RuIrZnGe (F-43m) by r2SCAN -> interband ε2 (3 eV) 13, interband ε2 (5 eV) 7.6
SrAg2Si2 (I4/mmm) by r2SCAN -> interband ε2 (3 eV) 11, interband ε2 (5 eV) 6.9
TiGaGe (Cmcm) by r2SCAN -> interband ε2 (3 eV) 21, interband ε2 (5 eV) 16
β-Ag₂Se by r2SCAN -> interband ε2 (0.5 eV) 4.2, interband ε2 (0.75 eV) 3.7, interband ε2 (1 eV) 3.5, interband ε2 (1.25 eV) 3.6, interband ε2 (1.5 eV) 3.8, interband ε2 (2 eV) 6.5
CaLaNiZn (Amm2) by r2SCAN -> interband ε2 (3 eV) 9.8, interband ε2 (5 eV) 2.8
YIr₂CuB (P4/mmm) by r2SCAN -> interband ε2 (3 eV) 19, interband ε2 (5 eV) 9.2
Sc₄MgRh₂Zn (R-3m) by r2SCAN -> interband ε2 (0.5 eV) 74, interband ε2 (0.75 eV) 36, interband ε2 (1 eV) 26, interband ε2 (1.25 eV) 16, interband ε2 (1.5 eV) 9.7, interband ε2 (2 eV) 8.8
Ba₂GaBi₅ (I4mm) by r²SCAN+rVV10 -> interband ε2 (0.5 eV) 53, interband ε2 (0.75 eV) 39, interband ε2 (1 eV) 27, interband ε2 (1.25 eV) 20, interband ε2 (1.5 eV) 23, interband ε2 (2 eV) 20